formula; space group; case; method; remark; result
tetragonal HfZr3O8; P-4m2, no. 115; biaxially strained by +1.6% in the (110) plane, cell otherwise fixed; PBEsol; -; "strain energy Es 7.304 meV per atom; avg. in-plane stress (+ = tension) 6.686 GPa"
orthorhombic InGaN2; Pmc2_1, no. 26; +1.5% [010] uniaxial strain; PBEsol; -; "strain energy Es 1.904 meV per atom; σ (uniaxial, tension positive) 3.153 GPa"
tetragonal GeO2; -; +2% equibiaxial strain in (100); MACE-MPA-0 (machine-learned potential); -; "strain energy Es 9.048 meV per atom; avg. in-plane stress (+ = tension) 7.386 GPa"
orthorhombic Sn3SiGe2; Imm2, no. 44; +2% equibiaxial strain in (001); GFN1-xTB (tight binding); -; "strain energy Es 5.026 meV per atom; avg. in-plane stress (+ = tension) 1.292 GPa"
cubic MoCo2; Fd-3m, no. 227; -1.2% equibiaxial strain in (001); EAM (force field); -; "strain energy Es 2.769 meV per atom; avg. in-plane stress (+ = tension) -2.874 GPa"
monoclinic ScBN2; C2/m, no. 12; -1.2% equibiaxial strain in (001); SevenNet-l3i5 (machine-learned potential); -; "strain energy Es 4.022 meV per atom; avg. in-plane stress (+ = tension) -5.603 GPa"
trigonal MgCdS2; P3m1, no. 156; +1% [1-100] uniaxial strain; PBE; -; "strain energy Es 0.351 meV per atom; σ (uniaxial, tension positive) 0.519 GPa"
LuScTa2Se8; Cm; +3% biaxial strain in the (010) plane; MACE-MPA-0+D3(BJ) (machine-learned potential); -; "strain energy Es 7.194 meV per atom; avg. in-plane stress (+ = tension) 1.486 GPa"
monoclinic Ta2VMn; P2/m, no. 10; -2% equibiaxial strain in (001); MACE-MPA-0 (machine-learned potential); -; "strain energy Es 12.63 meV per atom; avg. in-plane stress (+ = tension) -6.676 GPa"
In3SbP2; I-4m2; -1% biaxial strain in the (110) plane; PET-OMat-S (machine-learned potential); -; "strain energy Es 1.364 meV per atom; avg. in-plane stress (+ = tension) -0.712 GPa"
tetragonal HfO2; P4_2/nmc, no. 137; +1.5% equibiaxial strain in (110); PBE; -; "strain energy Es 5.479 meV per atom; avg. in-plane stress (+ = tension) 5.340 GPa"
Ge3Si; R3m; -2.25% biaxial strain in the (0001) plane; Tersoff (force field); -; "strain energy Es 13.92 meV per atom; avg. in-plane stress (+ = tension) -4.656 GPa"
rhombohedral NiHgAl4; R-3m, no. 166; -3% equibiaxial strain in (0001); MACE-MPA-0 (machine-learned potential); -; "strain energy Es 15.00 meV per atom; avg. in-plane stress (+ = tension) -4.521 GPa"
rhombohedral TaNbC2; R-3m, no. 166; +3.6% equibiaxial strain in (0001); MACE-MPA-0 (machine-learned potential); -; "strain energy Es 50.83 meV per atom; avg. in-plane stress (+ = tension) 18.92 GPa"
NbSeTe; P3m1; -1.2% biaxial strain in the (0001) plane; LDA; doubtful: it includes the strain energy of another functional's geometry; strain energy Es 0.660 meV per atom
orthorhombic InGa2P2As; Imm2, no. 44; +2.4% [100] uniaxial strain; GFN1-xTB (tight binding); -; "strain energy Es 3.530 meV per atom; σ (uniaxial, tension positive) 1.959 GPa"